According to HSE06, ordered Cs0.5Rb1.5PdH2 in Amm2, orthorhombic has an average distance from Rb to its 5 nearest neighbors of 3.097 angstrom.